{"formula": "LaNaO8SSe", "sg": "#156", "xc": "TPSSh", "calculated bandgap energy [eV]": 5.26}
{"formula": "Ge3Si6Sn", "sg": "#44", "case": "[001]–[010] shear strain: +2.25%", "xc": "SCAN", "calculated min. direct gap [eV]": 0.251}
{"formula": "Bi3GeO7", "sg": "#20", "xc": "MACE-MPA-0 (machine-learned potential)", "remark": "without LO-TO splitting", "highest optical phonon frequency at Γ [cm^-1]": 605}
{"formula": "Al2AuIS3", "sg": "#8", "xc": "mBJ", "mh* (harmonic average over directions) [m0]": 2.468}
{"formula": "AsHfSc", "sg": "#129", "xc": "PET-OMAD-S (machine-learned potential)", "Hill-averaged shear modulus GH [GPa]": 46.03, "VRH-averaged elastic modulus E [GPa]": 119.7, "stiffness matrix element C11 [GPa]": 129.0, "stiffness matrix element C12 [GPa]": 94.83, "stiffness matrix element C13 [GPa]": 62.39, "stiffness matrix element C33 [GPa]": 205.7}
{"formula": "Te", "sg": "#76", "xc": "HSE06+D3(BJ)", "calculated min. direct gap [eV]": 1.070, "expt.": "Te (hexagonal, P3121): band gap 0.32 eV (electrical conductivity)"}
{"formula": "Fr3Na2AgSbP", "sg": "R3m", "xc": "r2SCAN", "volume per atom [Å^3/atom]": 36.7}
{"formula": "C2Ge2TiW3", "sg": "#156", "xc": "PBEsol+DMFT", "largest long-lived d-shell local moment in the paramagnetic state [μB]": 0.012, "max. instantaneous d moment [μB]": 1.570, "quasiparticle mass enhancement": 1.015}